CSi5N8 (R-3m, no. 166)
functional: GFN1-xTB (tight binding)
elastic constant C11: 416.5 GPa
elastic constant C12: 249.1 GPa
elastic constant C13: 123.0 GPa
elastic constant C33: 566.7 GPa
elastic constant C44: -404.9 GPa

bcc cobalt metal
functional: PET-OMat-S (machine-learned potential)
remark: doubtful: the cell is unstable against strain in DFT
elastic constant C11: 131.0 GPa
elastic constant C12: 192.3 GPa
elastic constant C44: 138.3 GPa

aluminum yttrium scandium oxide (AlYSc2O6) (R32, no. 155)
functional: SevenNet-l3i5+D3(BJ) (machine-learned potential)
elastic constant C11: 270.0 GPa
elastic constant C12: 173.5 GPa
elastic constant C13: 75.59 GPa
elastic constant C33: 180.5 GPa
elastic constant C44: -34.07 GPa

RuNbN2 (P3m1)
functional: MACE-MPA-0 (machine-learned potential)
elastic constant C11: 248.5 GPa
elastic constant C12: 191.9 GPa
elastic constant C13: 126.4 GPa
elastic constant C33: 160.9 GPa
elastic constant C44: -3.32 GPa

intermetallic YSn3 (Fm-3m, no. 225)
functional: PW91
remark: doubtful: the cell is unstable against strain in DFT
elastic constant C11: 16.96 GPa
elastic constant C12: 70.66 GPa
elastic constant C44: 7.30 GPa

cuprite-type argentous oxide (Pn-3m, no. 224)
functional: DFT (LDA)
elastic constant C11: 104.1 GPa
elastic constant C12: 103.1 GPa
elastic constant C44: -3.79 GPa

caesium platinide (Cs2Pt) (P63/mmc, no. 194)
functional: PET-OMat-S (machine-learned potential)
elastic constant C11: 20.03 GPa
elastic constant C12: 21.76 GPa
elastic constant C13: 9.86 GPa
elastic constant C33: 11.17 GPa
elastic constant C44: 6.49 GPa

Sc2V2GeSi (P4mm)
functional: PET-OMat-S (machine-learned potential)
elastic constant C11: 122.2 GPa
elastic constant C12: 129.8 GPa
elastic constant C13: 70.49 GPa
elastic constant C33: 214.4 GPa
elastic constant C44: 65.68 GPa

TiO2 (Fm-3m), on the lattice of HfO2
functional: DFT-PBEsol
elastic constant C11: 400.2 GPa
elastic constant C12: -15.37 GPa
elastic constant C44: -1.43 GPa
G_Hill: 42.52 GPa
isotropic Young's modulus in the Voigt–Reuss–Hill (VRH) scheme: 114.6 GPa
experiment: unstrained TiO2 (P42/mnm): Young's modulus 273 GPa (density 4200 kg/m3, read from graph); unstrained TiO2 (rutile, P42/mnm): shear modulus 110 GPa (298 K)

ilmenite-type silver metaantimonate
functional: PET-OMAD-S (machine-learned potential)
remark: doubtful: the cell is unstable against strain in DFT
elastic constant C11: 190.7 GPa
elastic constant C12: 113.7 GPa
elastic constant C13: 67.51 GPa
elastic constant C33: 107.9 GPa
elastic constant C44: -7.84 GPa

CuFeC2O6 (R-3, no. 148), in the MnFeC2O6 lattice
functional: MACE-MPA-0 (machine-learned potential)
elastic constant C11: 43.02 GPa
elastic constant C12: 177.2 GPa
elastic constant C13: 39.15 GPa
elastic constant C33: 108.2 GPa
elastic constant C44: -63.46 GPa

niobium stannide (Nb3Sn) (Pm-3m, no. 221)
functional: DFT-PBE
remark: doubtful: the cell is unstable against strain in DFT
elastic constant C11: 121.0 GPa
elastic constant C12: 179.0 GPa
elastic constant C44: 83.19 GPa

niobium subcarbide (Nb2C) (Fd-3m, no. 227)
functional: DFT-PBEsol
remark: doubtful: the cell is unstable against strain in DFT
elastic constant C11: 179.4 GPa
elastic constant C12: 243.5 GPa
elastic constant C44: 70.30 GPa

Ta3Ge5 (P4/mmm)
functional: PET-OMAD-S (machine-learned potential)
elastic constant C11: 108.6 GPa
elastic constant C12: 199.7 GPa
elastic constant C13: 132.8 GPa
elastic constant C33: 198.0 GPa
elastic constant C44: 52.01 GPa

Cd3SiO (Pm-3m, no. 221)
functional: DFT-PBE
elastic constant C11: 97.02 GPa
elastic constant C12: 58.18 GPa
elastic constant C44: -3.65 GPa

Sn2HgSeTe2 (P3m1, no. 156)
functional: DFT-PBE
remark: doubtful: the cell is unstable against strain in DFT
elastic constant C11: 45.28 GPa
elastic constant C12: 40.96 GPa
elastic constant C13: 34.64 GPa
elastic constant C33: 54.73 GPa
elastic constant C44: -16.36 GPa